rhombohedral Au2Sn3 (R-3c, No. 167), Pt atom occupying an Au lattice site, sublattice concentration 1/12 | optB88-vdW (remark: doubtful: it includes the strain energy of another functional's geometry) | substitution energy: -0.66 eV